Simulation summary

- monoclinic Hf3S3Se2Te (space group Cm), lattice parameters set to Mo3S3Se2Te values: vdW-DF-cx calculated band gap 0.00 eV
- triclinic Y6PbGe3Si4 (space group P1), under biaxial strain of -4.5% in the (001) plane, other dimensions fixed: PBEsol calculated band gap 0.00 eV